First-principles data

## Mg2HgZnSe4 in P-4m2
r²SCAN results
lowest optical phonon at the zone centre (negative if imaginary): 25.16 cm⁻¹

## ferroelectric LiTaO3 in #161, [0001] axis strained by +3%, remaining dimensions unchanged
PET-OMat-S (machine-learned potential) results
lowest optical phonon at the zone centre (negative if imaginary): 135.4 cm⁻¹

## H8PNF2 in #216
LDA results
energy of formation: -0.93 eV per atom

## MgLa2Y in #99
SOGGA results
density of states within about 0.2 eV of the Fermi level: 1.224 states/eV per atom
mean Fermi velocity: 2.895 10⁵ m/s
shear modulus (Hill average): 21.92 GPa
Young's modulus (Hill average): 53.98 GPa
elastic constant C11: 62.03 GPa
elastic constant C12: 9.50 GPa

## Mn6Zn2CN in #225
mBEEF results
density of states within about 0.4 eV of the Fermi level: 0.367 states/eV per atom
spin polarisation near the Fermi level: -29.32 %
largest spin moment on one atom: 3.565 μB
energy of mixing from Mn3ZnC and Mn3ZnN in the Pm-3m structure: -3.626 meV/atom

## InGaN2 in #160, at a pressure of 4 GPa
r²SCAN results
volume: 13.2 Å³ per atom

## SrZnCdF6 in #149, -1% isotropic strain within the (0001) plane
MN15 results
calculated band gap: 8.27 eV

## Mo2Sn3Pb in #42
GGA-PBEsol results
lowest optical phonon at the zone centre (negative if imaginary): 84.57 cm⁻¹

## Y2TeSeF2 in #12
HSE results
calculated band gap: 1.61 eV

## Ca4HfGe3O12 in #2
GGA-PBEsol results
remark: without LO-TO splitting
top optical phonon: 817 cm⁻¹

## Mg7ZnGe4 in #215
PBEsol+D3(BJ) results
lowest optical phonon at the zone centre (negative if imaginary): 90.39 cm⁻¹

## LiCa2NTe in P4/mmm
HSE12 results
calculated band gap: 1.62 eV

## TiNiSi4 in #123, +0.8% isotropic strain within the (100) plane
r²SCAN results
resistivity at 300 K: 16.2 μΩ cm

## LiGaSSe in #24
PET-OMAD-S+D3(BJ) (machine-learned potential) results
volume: 20.4 Å³ per atom

## WNb2C3 in #8
BEEF-vdW results
calculated band gap: 0.00 eV

## CsMgBeF5 in #1
r²SCAN results
remark: doubtful
hole mass (harmonic mean over directions): 5.923 m_e